{"compound": "gaseous As(OH)2", "method": "PBE0-D3(BJ)", "molecular dipole moment [D]": 1.95, "energy of the highest occupied molecular orbital [eV]": -5.49, "theoretical HOMO-LUMO energy gap [eV]": 3.43, "zero point energy [kJ mol⁻¹]": 69.4, "S° at T = 298 K [J/(mol K)]": 310, "harmonic vibrational frequency of the most intense IR band [cm^-1]": 661}
{"compound": "gaseous ZrBr3", "system": "name: zirconium tribromide", "method": "ωB97M-V without VV10//ωB97X-D3(BJ)", "electric dipole moment [D]": 0.01}
{"compound": "isolated neutral N–Zr diatomic system", "system": "lowest electronic state found, positive if the Zr end is positive", "method": "scalar-relativistic r²SCAN", "dipole moment at a separation of 0.45 Å [D]": 0.54, "dipole moment at a separation of 0.5 Å [D]": 0.32, "dipole moment at a separation of 0.6 Å [D]": -0.02, "dipole moment at a separation of 0.7 Å [D]": 0.41, "dipole moment at a separation of 0.8 Å [D]": 1.32, "dipole moment at a separation of 0.9 Å [D]": 0.80}
{"compound": "gaseous [Mg(acac)2]2", "system": "acac: acetylacetonato", "method": "PBE0-D3(BJ)", "molecular dipole moment [D]": 1.02, "energy of the highest occupied molecular orbital [eV]": -6.07, "theoretical HOMO-LUMO energy gap [eV]": 4.82, "zero point energy [kJ mol⁻¹]": 1193.5, "S° at T = 298 K [J/(mol K)]": 900, "harmonic vibrational frequency of the most intense IR band [cm^-1]": 1585}
{"compound": "gaseous In(AsH3)", "system": "name: (arsine)indium", "method": "ωB97M-V without VV10//ωB97X-D3(BJ)", "electric dipole moment [D]": 1.60}
{"compound": "isolated neutral F–Sn diatomic system", "system": "lowest electronic state found, positive if the Sn end is positive", "method": "scalar-relativistic r²SCAN", "dipole moment at a separation of 0.5 Å [D]": 1.78, "dipole moment at a separation of 0.6 Å [D]": -0.83, "dipole moment at a separation of 0.7 Å [D]": -1.24, "dipole moment at a separation of 0.8 Å [D]": -1.69, "dipole moment at a separation of 0.9 Å [D]": -4.12, "dipole moment at a separation of 1 Å [D]": -2.90}
{"compound": "gaseous BaH2", "method": "PBE0-D3(BJ)", "molecular dipole moment [D]": 6.94, "energy of the highest occupied molecular orbital [eV]": -5.22, "theoretical HOMO-LUMO energy gap [eV]": 3.81, "zero point energy [kJ mol⁻¹]": 16.0, "S° at T = 298 K [J/(mol K)]": 240, "harmonic vibrational frequency of the most intense IR band [cm^-1]": 1115}
{"compound": "gaseous TiI4", "method": "PBE0-D3(BJ)", "μ [D]": 0.00, "HOMO level [eV]": -7.77, "theoretical HOMO–LUMO energy gap [eV]": 4.16, "zero-point vibration energy [kJ mol⁻¹]": 8.7, "standard-state entropy at 298 K [J/(mol K)]": 411}
{"compound": "gaseous Si(OMe)4", "method": "PBE0-D3(BJ)", "molecular dipole moment [D]": 0.00, "energy of the highest occupied molecular orbital [eV]": -8.13, "theoretical HOMO-LUMO energy gap [eV]": 7.99, "zero point energy [kJ mol⁻¹]": 451.4, "S° at T = 298 K [J/(mol K)]": 476, "harmonic vibrational frequency of the most intense IR band [cm^-1]": 1152}
{"compound": "gaseous WH(SiH3O)F4", "method": "ωB97X-D3(BJ)", "electric dipole moment [D]": 4.38}
{"compound": "gaseous AsMeCl2", "method": "PBE0-D3(BJ)", "molecular dipole moment [D]": 2.62, "energy of the highest occupied molecular orbital [eV]": -7.81, "theoretical HOMO-LUMO energy gap [eV]": 6.33, "zero point energy [kJ mol⁻¹]": 103.8, "S° at T = 298 K [J/(mol K)]": 338, "harmonic vibrational frequency of the most intense IR band [cm^-1]": 387}
{"compound": "gaseous Sn(CF3)Cl3", "method": "PBE0-D3(BJ)", "molecular dipole moment [D]": 0.21, "energy of the highest occupied molecular orbital [eV]": -9.44, "theoretical HOMO-LUMO energy gap [eV]": 6.64, "zero point energy [kJ mol⁻¹]": 45.4, "S° at T = 298 K [J/(mol K)]": 432, "harmonic vibrational frequency of the most intense IR band [cm^-1]": 1136}
{"compound": "gaseous AuMe3(PMe3)", "system": "name: trimethyl(trimethylphosphine)gold", "method": "ωB97M-V without VV10//ωB97X-D3(BJ)", "electric dipole moment [D]": 5.55}
{"compound": "gaseous Mo(N(CH3)2)Cl3", "method": "ωB97X-D3(BJ)", "electric dipole moment [D]": 5.35}
{"compound": "gaseous SiH2(OMe)", "system": "name: dihydrido(methoxo)silicon", "method": "ωB97M-V without VV10//ωB97X-D3(BJ)", "electric dipole moment [D]": 1.24}
{"compound": "gaseous Co(SiH2Cl)Cl(CO)3", "method": "ωB97X-D3(BJ)", "electric dipole moment [D]": 3.19}
{"compound": "gaseous [Cu(OAc)]2", "method": "PBE0-D3(BJ)", "molecular dipole moment [D]": 0.00, "energy of the highest occupied molecular orbital [eV]": -6.03, "theoretical HOMO-LUMO energy gap [eV]": 5.44, "zero point energy [kJ mol⁻¹]": 276.3, "S° at T = 298 K [J/(mol K)]": 458, "harmonic vibrational frequency of the most intense IR band [cm^-1]": 1630}
{"compound": "gaseous AgCl(NMe3)", "method": "PBE0-D3(BJ)", "molecular dipole moment [D]": 9.35, "energy of the highest occupied molecular orbital [eV]": -6.76, "theoretical HOMO-LUMO energy gap [eV]": 5.98, "zero point energy [kJ mol⁻¹]": 325.8, "S° at T = 298 K [J/(mol K)]": 382, "harmonic vibrational frequency of the most intense IR band [cm^-1]": 3005}
{"compound": "gaseous Fe(acac)2", "system": "acac: acetylacetonato", "method": "PBE0-D3(BJ)", "molecular dipole moment [D]": 0.00, "energy of the highest occupied molecular orbital [eV]": -5.48, "theoretical HOMO-LUMO energy gap [eV]": 4.32, "zero point energy [kJ mol⁻¹]": 592.1, "S° at T = 298 K [J/(mol K)]": 568, "harmonic vibrational frequency of the most intense IR band [cm^-1]": 1629}
{"compound": "gaseous CH3NCH2", "method": "PBE0-D3(BJ)", "μ [D]": 1.51, "HOMO level [eV]": -7.38, "theoretical HOMO–LUMO energy gap [eV]": 6.93, "zero-point vibration energy [kJ mol⁻¹]": 179.2, "standard-state entropy at 298 K [J/(mol K)]": 260}
{"compound": "gaseous SeMe(iPr)", "method": "PBE0-D3(BJ)", "molecular dipole moment [D]": 1.58, "energy of the highest occupied molecular orbital [eV]": -5.96, "theoretical HOMO-LUMO energy gap [eV]": 5.75, "zero point energy [kJ mol⁻¹]": 344.6, "S° at T = 298 K [J/(mol K)]": 365, "harmonic vibrational frequency of the most intense IR band [cm^-1]": 3038}
{"compound": "gaseous OsF2", "system": "name: osmium difluoride", "method": "ωB97M-V without VV10//ωB97X-D3(BJ)", "electric dipole moment [D]": 0.01}
{"compound": "isolated neutral Sc–Rh diatomic system", "system": "lowest electronic state found, positive if the Rh end is positive", "method": "scalar-relativistic r²SCAN", "dipole moment at a separation of 1.2 Å [D]": -4.05, "dipole moment at a separation of 1.3 Å [D]": -3.72, "dipole moment at a separation of 1.4 Å [D]": -3.28, "dipole moment at a separation of 1.5 Å [D]": -2.78, "dipole moment at a separation of 1.6 Å [D]": -2.58, "dipole moment at a separation of 1.8 Å [D]": -2.30}
{"compound": "isolated neutral Ga–Re diatomic system", "system": "lowest electronic state found, positive if the Re end is positive", "method": "scalar-relativistic r²SCAN", "dipole moment at a separation of 0.8 Å [D]": 4.55, "dipole moment at a separation of 0.9 Å [D]": 4.30, "dipole moment at a separation of 1 Å [D]": 3.88, "dipole moment at a separation of 1.1 Å [D]": 3.38, "dipole moment at a separation of 1.2 Å [D]": 1.75, "dipole moment at a separation of 1.3 Å [D]": 1.71}
{"compound": "gaseous RhF5", "system": "name: rhodium pentafluoride", "method": "ωB97M-V without VV10//ωB97X-D3(BJ)", "electric dipole moment [D]": 1.05}
{"compound": "isolated neutral Mg–Tc diatomic system", "system": "lowest electronic state found, positive if the Tc end is positive", "method": "scalar-relativistic r²SCAN", "dipole moment at a separation of 0.5 Å [D]": 3.03, "dipole moment at a separation of 0.6 Å [D]": 3.82, "dipole moment at a separation of 0.7 Å [D]": 2.03, "dipole moment at a separation of 0.8 Å [D]": 1.62, "dipole moment at a separation of 0.9 Å [D]": 0.33, "dipole moment at a separation of 1 Å [D]": -0.22}
{"compound": "gaseous N(OH)", "system": "name: hydroxonitrogen", "method": "ωB97M-V without VV10//ωB97X-D3(BJ)", "electric dipole moment [D]": 2.20}
{"compound": "gaseous GeF2Cl2", "system": "name: dichlorodifluorogermane", "method": "ωB97M-V without VV10//ωB97X-D3(BJ)", "electric dipole moment [D]": 1.32}
{"compound": "gaseous RuOClF3", "method": "ωB97X-D3(BJ)", "electric dipole moment [D]": 2.18}
{"compound": "isolated neutral Ne–Si diatomic system", "system": "lowest electronic state found, positive if the Si end is positive", "method": "scalar-relativistic r²SCAN", "dipole moment at a separation of 0.8 Å [D]": -3.69, "dipole moment at a separation of 0.9 Å [D]": -3.95, "dipole moment at a separation of 1 Å [D]": -4.06, "dipole moment at a separation of 1.1 Å [D]": -4.05, "dipole moment at a separation of 1.2 Å [D]": -3.93, "dipole moment at a separation of 1.3 Å [D]": -3.73}
{"compound": "gaseous AlCl2(SMe)", "system": "name: dichloro(methanethiolato)aluminium", "method": "ωB97M-V without VV10//ωB97X-D3(BJ)", "electric dipole moment [D]": 1.95}
{"compound": "gaseous SbOBr", "system": "name: bromooxoantimony", "method": "ωB97M-V without VV10//ωB97X-D3(BJ)", "electric dipole moment [D]": 3.76}